{"formula": "CaAg6F8", "sg": "R-3, #148", "case": "hole carriers", "xc": "r²SCAN + spin-orbit coupling", "remark": "The undoped crystal's own electrons and holes change the coefficient by 10 μV/K or more up to 10¹⁸ per cm³ at 600 K and up to 10¹⁹ at 900 K, and the second set's often at heavier doping and lower temperature too. Those values, of which some even have their sign reversed, hang on the gap, and on giving electrons and holes the same relaxation time. r2SCAN usually makes a gap too narrow. HSE06 gives these bands a gap of 2.36 eV; The holes are so heavy that they may hop rather than move in bands, which the calculation assumes", "thermoelectric power at 600 K and a carrier density of 1e+18 cm⁻³ [μV K⁻¹]": 809, "thermoelectric power at 600 K and a carrier density of 1e+19 cm⁻³ [μV K⁻¹]": 641, "thermoelectric power at 600 K and a carrier density of 1e+20 cm⁻³ [μV K⁻¹]": 443, "thermoelectric power at 600 K and a carrier density of 1e+21 cm⁻³ [μV K⁻¹]": 244}
{"formula": "LaGaTeO6", "sg": "P-31c", "case": "holes", "xc": "HSE06 + spin-orbit coupling", "thermoelectric power at 600 K and a carrier density of 1e+18 cm⁻³ [μV K⁻¹]": 827, "thermoelectric power at 600 K and a carrier density of 1e+19 cm⁻³ [μV K⁻¹]": 628, "thermoelectric power at 600 K and a carrier density of 1e+20 cm⁻³ [μV K⁻¹]": 430, "thermoelectric power at 600 K and a carrier density of 1e+21 cm⁻³ [μV K⁻¹]": 234}
{"formula": "La3MoN5", "sg": "I4/mcm, #140", "case": "hole carriers", "xc": "r²SCAN + spin-orbit coupling", "remark": "The undoped crystal's own electrons and holes change the coefficient by 10 μV/K or more up to 10¹⁹ per cm³ at 900 K, and the second set's often at heavier doping and lower temperature too. Those values hang on the gap, and on giving electrons and holes the same relaxation time. r2SCAN usually makes a gap too narrow. HSE06 gives these bands a gap of 1.48 eV", "thermoelectric power at 600 K and a carrier density of 1e+18 cm⁻³ [μV K⁻¹]": 739, "thermoelectric power at 600 K and a carrier density of 1e+19 cm⁻³ [μV K⁻¹]": 542, "thermoelectric power at 600 K and a carrier density of 1e+20 cm⁻³ [μV K⁻¹]": 345, "thermoelectric power at 600 K and a carrier density of 1e+21 cm⁻³ [μV K⁻¹]": 156}
{"formula": "chalcopyrite LISe", "sg": "I-42d, #122", "case": "hole carriers", "xc": "r²SCAN + spin-orbit coupling", "thermoelectric power at 600 K and a carrier density of 1e+18 cm⁻³ [μV K⁻¹]": 648, "thermoelectric power at 600 K and a carrier density of 1e+19 cm⁻³ [μV K⁻¹]": 451, "thermoelectric power at 600 K and a carrier density of 1e+20 cm⁻³ [μV K⁻¹]": 262, "thermoelectric power at 600 K and a carrier density of 1e+21 cm⁻³ [μV K⁻¹]": 109}